DFT results

bare W(110) surface, reaction [C4H9S]* + SiH2(NEt2)2 → NEt2* + [C4H9S]SiH2(NEt2) (SiH2(NEt2)2 = bis(diethylamino)silane) at a full inhibitor layer of butanethiol (bound by BuSH → C4H9S* + ½ H2; 6.1 per nm²), lateral cell area 1.48 nm², under 10 Pa of gas by transition-state theory on rev-vdW-DF2//r2SCAN+rVV10 (remark: not checked against measurements; from a constrained structure, not a true saddle; with estimated vibrations) → log10 of the rate constant of the reaction from the adsorbed state in s⁻¹ (250 °C) -79.9
amorphous HfO2 with 6.7 OH per nm², reaction HfCl4 → HfCl3* + Cl* at a full inhibitor layer of dichlorodimethylsilane (bound by SiMe2Cl2 + H* → SiC2H6Cl* + HCl; 3.3 per nm²), less one molecule per cell,, 1.19 nm² cell, gas at 10 Pa by transition-state theory on optB88-vdW//r2SCAN+rVV10 (remark: not checked against measurements; an unconfirmed saddle; one patch of a glass that a learned potential made; with estimated vibrations) → log10 of the rate constant of the reaction from the adsorbed state in s⁻¹ (250 °C) -0.2
bare Co(0001) surface, reaction Ru(tmm)(CO)3 → Ru(tmm)(CO)3* (between the inhibitors; Ru(tmm)(CO)3 = tricarbonyl(trimethylenemethane)ruthenium) at a full inhibitor layer of trimethoxy(propyl)silane (bound by Si(nPr)(OMe)3 → SiC6H15O3* + ½ H2; 1.4 per nm²), lateral cell area 1.47 nm², under 10 Pa of gas by transition-state theory on r2SCAN+rVV10 (remark: not checked against measurements; from a constrained structure, not a true saddle; the top may be a constrained point on the way into the layer; with estimated vibrations) → log10 of the rate constant of the reaction from the adsorbed state in s⁻¹ (250 °C) 9.5
(OH + H)/Si(100)-(2×1) (1 OH and 1 H per dimer, all OH on the same side of the row), reaction O-H* + Ru(tmm)(CO)3 → O-Ru(CO)3(tmm·H)* (Ru(tmm)(CO)3 = tricarbonyl(trimethylenemethane)ruthenium) at a full inhibitor layer of (dimethylamino)trimethylsilane (bound by SiMe3(NMe2) + H* → SiC3H9* + C2H7N; 3.4 per nm²), less one molecule per cell,, lateral cell area 1.18 nm², under 10 Pa of gas by transition-state theory on optB88-vdW//r2SCAN+rVV10 (remark: not checked against measurements; with estimated vibrations) → log10 of the rate constant of the reaction from the adsorbed state in s⁻¹ (250 °C) -2.5
amorphous Si3N4 with 4.3×10¹⁴ cm⁻² NH2 and 4.3×10¹⁴ cm⁻² NH, reaction Ru(acac)2(CO)2 → Ru(acac)2(CO)* + CO (Ru(acac)2(CO)2 = bis(acetylacetonato)dicarbonylruthenium), lateral cell area 2.33 nm², under 10 Pa of gas by transition-state theory on optB88-vdW//r2SCAN+rVV10 (remark: r2SCAN+rVV10 missed its lab check on sticking probabilities; its edge-sharing tetrahedra may be unusually reactive; one patch of a glass that a learned potential made; the saddle may be that of another motion; the slab has a lower form; with estimated vibrations) → log10 of the rate constant of the reaction from the adsorbed state in s⁻¹ (250 °C) -7.2
bare Pt(111) surface, reaction Ru(dmpd)2 → Ru(dmpd)* + dmpd* (Ru(dmpd)2 = bis(2,4-dimethylpentadienyl)ruthenium), lateral cell area 1.07 nm², under 10 Pa of gas by transition-state theory on optB88-vdW//r2SCAN+rVV10 (remark: r2SCAN+rVV10 missed its lab check on sticking probabilities; a higher saddle may lie on the way; an unconfirmed saddle; its electronic state is in doubt; the adsorbed molecule has a nearly broken bond; with estimated vibrations) → log10 of the rate constant of the reaction from the adsorbed state in s⁻¹ (250 °C) 0.3
bare Cu(111) surface, reaction Co(CO)3(NO) → O* + C3CoNO3*, lateral cell area 0.88 nm², under 10 Pa of gas by transition-state theory on optB88-vdW//r2SCAN+rVV10 (remark: r2SCAN+rVV10 missed its lab check on sticking probabilities) → log10 of the rate constant of the reaction from the adsorbed state in s⁻¹ (250 °C) 6.5, log10 of the reverse rate constant in s⁻¹ (250 °C) -0.4, log10 of the forward rate per site in s⁻¹, ignoring the reverse reaction (250 °C) -2.8
Si0.5Ge0.5(100)-(2×1), with one H on each dimer atom, reaction Si-H* + GeCl4 → Si-GeCl3* + HCl, 1.22 nm² cell, gas at 10 Pa by transition-state theory on optB88-vdW//r2SCAN+rVV10 (remark: r2SCAN+rVV10 missed its lab check on sticking probabilities; one random arrangement of the alloy; other bonds change too; with estimated vibrations) → log10 of the rate constant of the reaction from the adsorbed state in s⁻¹ (250 °C) -1.4
H-capped germanium (100)-(2×1) surface, one H on each atom of the dimers, reaction Ge-H* + MoO2Cl2 → Ge-MoO2Cl* + HCl, lateral cell area 1.28 nm², under 10 Pa of gas by transition-state theory on optB88-vdW//r2SCAN+rVV10 (remark: r2SCAN+rVV10 missed its lab check on sticking probabilities; with estimated vibrations) → log10 of the rate constant of the reaction from the adsorbed state in s⁻¹ (250 °C) 2.6
a-SiO2 with an OH site density of 4.1 sites/nm², reaction O-H* + HfCl4 → O-HfCl3* + HCl at a full inhibitor layer of benzoic acid (bound by PhCOOH + OH* → C7H5O2* + H2O; 3.4 per nm²), lateral cell area 1.45 nm², under 10 Pa of gas by transition-state theory on HSE06-D3(BJ)//r2SCAN+rVV10 (remark: not checked against measurements; one patch of a glass that a learned potential made; the slab has a lower form; with estimated vibrations) → log10 of the rate constant of the reaction from the adsorbed state in s⁻¹ (250 °C) -7.3
OH-terminated hexagonal La2O3(0001) at a coverage of 10.0 OH nm⁻², reaction O-H* + MoCl5 → O-MoCl4* + HCl at a full inhibitor layer of aniline (bound by aniline + OH* → C6H6N* + H2O; 3.3 per nm²), lateral cell area 1.20 nm², under 10 Pa of gas by transition-state theory on optB88-vdW//r2SCAN+rVV10 (remark: not checked against measurements; a surface atom is drawn up, over an unknown barrier; from a constrained structure, not a true saddle; the adsorbed precursor is ionized, so this holds only at about one per cell; the reference layer relaxed to a lower form; the slab has a lower form; the surface has many forms, and lower ones may exist; the true top may be higher; with estimated vibrations) → log10 of the rate constant of the reaction from the adsorbed state in s⁻¹ (400 °C) 2.0
Cu2O(100) with 5.6×10¹⁴ cm⁻² bridging OH (copper native oxide model), reaction Hf(NMe2)4 → Hf(NMe2)3* + NMe2* (Hf(NMe2)4 = tetrakis(dimethylamido)hafnium) at a full inhibitor layer of aniline (bound by aniline + OH* → C6H6N* + H2O; 4.2 per nm²), less one molecule per cell,, lateral cell area 1.43 nm², under 10 Pa of gas by transition-state theory on HSE06-D3(BJ)//r2SCAN+rVV10 (remark: not checked against measurements; from a constrained structure, not a true saddle; the top may be a constrained point on the way into the layer; with estimated vibrations) → log10 of the rate constant of the reaction from the adsorbed state in s⁻¹ (250 °C) -14.7
pristine cubic TaN(100), distorted, reaction SiMe3(NMe2) → SiMe3* + NMe2* (SiMe3(NMe2) = (dimethylamino)trimethylsilane), lateral cell area 1.54 nm², under 10 Pa of gas by transition-state theory on rev-vdW-DF2//r2SCAN+rVV10 (remark: this method missed its lab check on sticking probabilities; a structure isn't fully relaxed; its electronic state is in doubt; the ideal slab's distortion is peculiar to this cell; the saddle may be that of another motion) → log10 of the rate constant of the reaction from the adsorbed state in s⁻¹ (250 °C) 8.1
hydroxylated monoclinic ZrO2(-111), with 4.5 bridging OH per nm², carrying the product of O-H* + Ru(cymene)(chd) → O-Ru(cymene)(chd·H)*, reaction Ru(cymene)(chd·H)* + H2 → Ru(chd·H)(H2)* + cymene (with the co-reactant's H-H bond parted), lateral cell area 1.33 nm², under 10 Pa of gas by transition-state theory on HSE06-D3(BJ)//r2SCAN+rVV10 (remark: not checked against measurements; a higher saddle may lie on the way; a lower path may exist; the saddle covers only part of the step) → log10 of the rate constant of the reaction from the adsorbed state in s⁻¹ (250 °C) 5.9
clean TiN(100) surface, reaction [C2H5S]* + MoCl5 → Cl* + [C2H5S]MoCl4* at a full inhibitor layer of diethyl disulfide (bound by Et2S2 → 2 C2H5S*; 2.8 per nm²), lateral cell area 1.78 nm², under 10 Pa of gas by transition-state theory on optB88-vdW//r2SCAN+rVV10 (remark: not checked against measurements; from a constrained structure, not a true saddle; its electronic state is in doubt; the adsorbed precursor is ionized, so this holds only at about one per cell; the top may be a constrained point on the way into the layer; with estimated vibrations) → log10 of the rate constant of the reaction from the adsorbed state in s⁻¹ (400 °C) 6.5
bare Ru(0001), reaction [C5H14NSi]* + HfCp(NMe2)3 → NMe2* + [C5H14NSi]Hf(C5H5)(NMe2)2* (HfCp(NMe2)3 = (cyclopentadienyl)tris(dimethylamido)hafnium) at a full inhibitor layer of (dimethylamino)trimethylsilane (bound by SiMe3(NMe2) → SiC5H14N* + ½ H2; 1.9 per nm²), 1.57 nm² cell, gas at 10 Pa by transition-state theory on rev-vdW-DF2//r2SCAN+rVV10 (remark: not checked against measurements; from a constrained structure, not a true saddle; with estimated vibrations) → log10 of the rate constant of the reaction from the adsorbed state in s⁻¹ (250 °C) -22.2
bare amorphous Al2O3, reaction SiMe3(NMe2) → SiC4H12N* + CH3* (SiMe3(NMe2) = (dimethylamino)trimethylsilane), 1.11 nm² cell, gas at 10 Pa by transition-state theory on rev-vdW-DF2//r2SCAN+rVV10 (remark: this method missed its lab check on sticking probabilities; one patch of a glass that a learned potential made) → log10 of the rate constant of the reaction from the adsorbed state in s⁻¹ (250 °C) 2.2, log10 of the reverse rate constant in s⁻¹ (250 °C) -2.3, log10 of the forward rate per site in s⁻¹, ignoring the reverse reaction (250 °C) 2.1
wurtzite CoO(0001) with 5.7 bridging OH per nm² (a model of cobalt's native oxide), reaction O-[C6H11]* + HfCl4 → O-HfCl3* + [C6H11]Cl* at a full inhibitor layer of 3-hexyne (bound by hexyne + H* → C6H11*; 2.8 per nm²), less one molecule per cell,, 1.40 nm² cell, gas at 10 Pa by transition-state theory on optB88-vdW//r2SCAN+rVV10 (remark: not checked against measurements; an unconfirmed saddle; this method nearly closes the oxide's gap; with estimated vibrations) → log10 of the rate constant of the reaction from the adsorbed state in s⁻¹ (250 °C) -14.3
O-MoO2Br*-bearing amorphous TiO2 surface with 4.1 OH per nm², made by O-H* + MoO2Br2 → O-MoO2Br* + HBr, reaction MoO2Br* + H2 → MoHOBr(OH)*, lateral cell area 1.46 nm², under 10 Pa of gas by transition-state theory on rev-vdW-DF2//r2SCAN+rVV10 (remark: not checked against measurements; one patch of a glass that a learned potential made; the precursor's own reaction is doubtful; with estimated vibrations) → log10 of the rate constant of the reaction from the adsorbed state in s⁻¹ (250 °C) -5.3
hydroxylated wurtzite ZnO(0001), with 5.6 bridging OH per nm², reaction O-H* + HfCl4 → O-HfCl3* + HCl at a full inhibitor layer of butanethiol (bound by BuSH + OH* → C4H9S* + H2O; 5.5 per nm²), less one molecule per cell,, 1.44 nm² cell, gas at 10 Pa by transition-state theory on optB88-vdW//r2SCAN+rVV10 (remark: not checked against measurements; from a constrained structure, not a true saddle; the polar slab has an unscreened field; the top may be a constrained point on the way into the layer; with estimated vibrations) → log10 of the rate constant of the reaction from the adsorbed state in s⁻¹ (250 °C) 7.6, log10 of the reaction probability per collision (250 °C) -4.6
bare (001) face of TiSi2 in the C54 structure (Strukturbericht notation), reaction Hf(NMe2)4 → C8H23HfN4* + H* (by C-H scission; Hf(NMe2)4 = tetrakis(dimethylamido)hafnium) at a full inhibitor layer of butanethiol (bound by BuSH → C4H9S* + H*; 5.1 per nm²), lateral cell area 1.57 nm², under 10 Pa of gas by transition-state theory on rev-vdW-DF2//r2SCAN+rVV10 (remark: not checked against measurements; a higher saddle may lie on the way; an unconfirmed saddle; the slab has a lower form; with estimated vibrations) → log10 of the rate constant of the reaction from the adsorbed state in s⁻¹ (250 °C) -23.1, log10 of the reaction probability per collision (250 °C) -38.7